Q: What does LDA give for wurtzite InSb (remark: doubtful)?
A: The stiffness matrix element C44 is 17.18 GPa, the polycrystalline Poisson's ratio ν (Hill average) is 0.312, the Vickers hardness (empirical model) is 3.036 GPa, the polycrystalline P-wave velocity is 3.566 km s⁻¹, the polycrystalline shear wave velocity is 1.865 km s⁻¹ and the elastic Debye temperature θ_D is 191.8 K.
Measurements on InSb (F-43m) find a microindentation hardness of 220 kgf/mm², a longitudinal speed of sound of 3.8 km/s and a transverse speed of sound of 1.91 km/s (293 K). Measurements on InSb (sphalerite, F-43m) find a Poisson's ratio of 0.27. Measurements on InSb (zincblende, F-43m) find a Debye temperature of 200 K (from elastic constants).

Q: What does SevenNet-0 (machine-learned potential) give for HgGaSn2O6 (R3)?
A: The stiffness matrix element C44 is 32.13 GPa, the polycrystalline Poisson's ratio ν (Hill average) is 0.339, the polycrystalline P-wave velocity is 4.667 km s⁻¹, the polycrystalline shear wave velocity is 2.301 km s⁻¹ and the elastic Debye temperature θ_D is 330.0 K.

Task: estimate the PET-OMat-S (machine-learned potential) result for SrY2Si2 (P4mm).
Answer: stiffness matrix element C44 1.49 GPa

Task: estimate the EAM (force field) result for tetragonal Cu2Co5Ni (P4/mmm).
Answer: stiffness matrix element C44 99.16 GPa, polycrystalline Poisson's ratio ν (Hill average) 0.322, polycrystalline P-wave velocity 5.287 km s⁻¹, polycrystalline shear wave velocity 2.708 km s⁻¹ and elastic Debye temperature θ_D 402.8 K

Q: What does PET-OMat-S (machine-learned potential) give for trigonal Ni5Te8 (P-3m1)?
A: The stiffness matrix element C44 is 27.32 GPa.

Task: estimate the GGA-PBEsol result for cubic Li2AgCd (F-43m).
Answer: stiffness matrix element C44 33.03 GPa

Task: estimate the GFN1-xTB (tight binding) result for Ti4MoC5 (R-3m).
Answer: stiffness matrix element C44 130.8 GPa

Q: What does rigid-ion Morse (force field) give for Li8SnO6 (P63cm)?
A: The stiffness matrix element C44 is 26.18 GPa, the polycrystalline Poisson's ratio ν (Hill average) is 0.402, the polycrystalline P-wave velocity is 6.640 km s⁻¹, the polycrystalline shear wave velocity is 2.686 km s⁻¹ and the elastic Debye temperature θ_D is 418.9 K.

Q: What does r2SCAN+D3(BJ) give for hexagonal Ca3Ag3PBi2 (P-6) (remark: doubtful)?
A: The stiffness matrix element C44 is 37.75 GPa, the polycrystalline Poisson's ratio ν (Hill average) is 0.272, the polycrystalline P-wave velocity is 3.852 km s⁻¹, the polycrystalline shear wave velocity is 2.156 km s⁻¹ and the elastic Debye temperature θ_D is 249.4 K.

Q: What does PET-MAD-S 1.6+D3(BJ) (machine-learned potential) give for trigonal CsAu3AsCl (P3m1) (remark: doubtful: it relaxed to a cell whose proportions differ from the given one's by over 8%)?
A: The stiffness matrix element C44 is 10.63 GPa.

Q: What does GGA-PBEsol give for ZnSc2O4 (Fd-3m)?
A: The stiffness matrix element C44 is 90.15 GPa, the polycrystalline Poisson's ratio ν (Hill average) is 0.297, the polycrystalline P-wave velocity is 7.726 km s⁻¹, the polycrystalline shear wave velocity is 4.152 km s⁻¹ and the elastic Debye temperature θ_D is 606.2 K.

Q: What does PET-OMat-S (machine-learned potential) give for trigonal CuInSn2 (P-3m1)?
A: The stiffness matrix element C44 is 17.42 GPa, the polycrystalline Poisson's ratio ν (Hill average) is 0.365, the polycrystalline P-wave velocity is 2.891 km s⁻¹, the polycrystalline shear wave velocity is 1.332 km s⁻¹ and the elastic Debye temperature θ_D is 154.0 K.